| crystal | symmetry | case | theory | remark | result |
|---|---|---|---|---|---|
| Ti<sub>2</sub>PdN | P6<sub>3</sub>/mmc, hexagonal | - | HSE06 | - | N(E) within ~0.4 eV of E<sub>F</sub> 0.568 states/eV per atom |
| SrIr6SiAs3 | P-6m2 | neutral As vacancy, 33-atom cell | r²SCAN | - | N(E) within ~0.4 eV of E<sub>F</sub> 0.393 states/eV per atom |
| La<sub>2</sub>Rh<sub>3</sub>ZnSi<sub>4</sub> | P-4m2, tetragonal | neutral V<sub>Si</sub> center (site 2 of 3), 40-site supercell | HSE06 | - | N(E) within ~0.4 eV of E<sub>F</sub> 0.495 states/eV per atom |
| WO<sub>2</sub> | Fm-3m, cubic | In<sub>W</sub> center, site fraction 1/8 | PBEsol | - | N(E) within ~0.4 eV of E<sub>F</sub> 0.999 states/eV per atom |
| cubic Ti<sub>2</sub>C | - | B<sub>C</sub> center, 6.25% B-doped | r²SCAN | - | N(E) within ~0.4 eV of E<sub>F</sub> 0.513 states/eV per atom |
| SnGe<sub>6</sub> | Imm2, orthorhombic | Al<sub>Ge</sub> center (site 2 of 7), site fraction 1/24 | LDA | - | N(E) within ~0.4 eV of E<sub>F</sub> 0.142 states/eV per atom |
| Sc<sub>5</sub>CO<sub>5</sub> | C2/m, monoclinic | neutral Sc<sub>i</sub> center, 33-site supercell | HSE06 | - | N(E) within ~0.4 eV of E<sub>F</sub> 0.194 states/eV per atom |
| SrPt2B | P3212 | Ga substituting for B, 1 in 9 | r²SCAN+SOC | - | N(E) within ~0.4 eV of E<sub>F</sub> 0.355 states/eV per atom |
| TiPt8 | I4/mmm | - | HSE12s | - | N(E) within ~0.4 eV of E<sub>F</sub> 0.663 states/eV per atom |
| Ba<sub>2</sub>Au<sub>4</sub>Zn<sub>3</sub>Ga | P-4m2, tetragonal | - | r²SCAN | - | N(E) within ~0.4 eV of E<sub>F</sub> 0.443 states/eV per atom |
| NbWAl<sub>6</sub> | C2/m, monoclinic | - | rSCAN | - | N(E) within ~0.4 eV of E<sub>F</sub> 0.369 states/eV per atom |
| Hf<sub>10</sub>VSnSb<sub>4</sub> | C2, monoclinic | P<sub>Sb</sub> center, site fraction 1/8 | BEEF-vdW | - | N(E) within ~0.4 eV of E<sub>F</sub> 0.820 states/eV per atom |
| AuTeH | P-1, triclinic | Bi<sub>Te</sub> center, site fraction 1/12 | r²SCAN+D3(BJ) | - | N(E) within ~0.4 eV of E<sub>F</sub> 0.101 states/eV per atom |
| Zr<sub>5</sub>Sn<sub>3</sub>C | P6<sub>3</sub>/mcm, hexagonal | - | SOGGA11 | - | N(E) within ~0.4 eV of E<sub>F</sub> 0.560 states/eV per atom |
| AgPd11Cu4B2 | Pm | far pair | rev-vdW-DF2 | doubtful: the cells may differ in a second way, such as a distortion that only some of them made, so their differences needn't come from the stated change | N(E) within ~0.4 eV of E<sub>F</sub> 0.497 states/eV per atom |
| Fe<sub>2</sub>PtNi<sub>6</sub> | C2/m, monoclinic | - | PBEsol | - | N(E) within ~0.4 eV of E<sub>F</sub> 1.071 states/eV per atom; near-E<sub>F</sub> spin polarization -50.06 %; max. atomic spin moment m<sub>s</sub> 2.783 μ_B |
| HfNbRh<sub>6</sub> | P4/mmm, tetragonal | - | r²SCAN+SOC | - | N(E) within ~0.4 eV of E<sub>F</sub> 0.694 states/eV per atom |
| SnSi<sub>3</sub> | P3m1, trigonal | neutral V<sub>Sn</sub> center (site 2 of 2), 32-site supercell | PBEsol | doubtful: a label or description may not fit the structure that was computed | N(E) within ~0.4 eV of E<sub>F</sub> 0.165 states/eV per atom |
| Hf<sub>5</sub>FeSb<sub>2</sub> | C2/c, monoclinic | Zn<sub>Fe</sub> center, site fraction 1/4 | HSE06 | - | N(E) within ~0.4 eV of E<sub>F</sub> 0.589 states/eV per atom |
| Ba<sub>2</sub>IrAgN | P4/mmm, tetragonal | P<sub>N</sub> center, site fraction 1/6 | TM | - | N(E) within ~0.4 eV of E<sub>F</sub> 0.394 states/eV per atom |
| Ti3MoRh2 | P-3m1 | Ru substituting for Rh (next to 8 Ti), 1 in 12 | r²SCAN | - | N(E) within ~0.4 eV of E<sub>F</sub> 0.415 states/eV per atom |
| PdNi<sub>2</sub>B | Cmcm, orthorhombic | Ga<sub>B</sub> center, site fraction 1/6 | HSE12s | doubtful: it relaxed to a cell whose proportions differ from the given one's by over 8% | N(E) within ~0.4 eV of E<sub>F</sub> 0.344 states/eV per atom |
| W2RhCo | I4/mmm | - | AM05 | - | N(E) within ~0.4 eV of E<sub>F</sub> 0.631 states/eV per atom |
| LaPd<sub>4</sub>Ag<sub>2</sub> | I4/mmm, tetragonal | neutral V<sub>Ag</sub> center, 28-site supercell | r²SCAN+SOC | - | N(E) within ~0.4 eV of E<sub>F</sub> 0.395 states/eV per atom |
| Ni<sub>2</sub>Cu<sub>3</sub>Al<sub>3</sub> | P-62m, hexagonal | - | WC | - | N(E) within ~0.4 eV of E<sub>F</sub> 0.297 states/eV per atom |
| SrRhAuGa<sub>2</sub> | Cmme, orthorhombic | Co<sub>Rh</sub> center, site fraction 1/6 | HSE06 | - | N(E) within ~0.4 eV of E<sub>F</sub> 0.326 states/eV per atom |
| TaMoC2 | P-3m1 | B substituting for C, 1 in 18 | r²SCAN | - | N(E) within ~0.4 eV of E<sub>F</sub> 0.577 states/eV per atom |
| Cu<sub>6</sub>InSn | P-6m2, hexagonal | Zn<sub>Cu</sub> center (site 2 of 2), site fraction 1/18 | PBEsol | - | N(E) within ~0.4 eV of E<sub>F</sub> 0.274 states/eV per atom |
| HfZr<sub>3</sub>CN<sub>3</sub> | Pm-3m, cubic | - | r²SCAN | - | N(E) within ~0.4 eV of E<sub>F</sub> 0.296 states/eV per atom |
| Na<sub>2</sub>CoS<sub>2</sub> | Ibam, orthorhombic | Sb<sub>S</sub> center, site fraction 1/12 | HSE06 | - | N(E) within ~0.4 eV of E<sub>F</sub> 0.047 states/eV per atom; near-E<sub>F</sub> spin polarization 84.74 %; M<sub>tot</sub> per cell 17 μ_B; max. atomic spin moment m<sub>s</sub> 2.446 μ_B |
| Mg<sub>4</sub>La<sub>2</sub>RhAg | Amm2, orthorhombic | Ca<sub>La</sub> center (13-fold site), site fraction 1/8 | r²SCAN+SOC | - | N(E) within ~0.4 eV of E<sub>F</sub> 0.566 states/eV per atom |
| Hf<sub>3</sub>TiN<sub>4</sub> | C2/m, monoclinic | neutral V<sub>Hf</sub> center (site 3 of 4), 48-site supercell | r²SCAN | - | N(E) within ~0.4 eV of E<sub>F</sub> 0.308 states/eV per atom |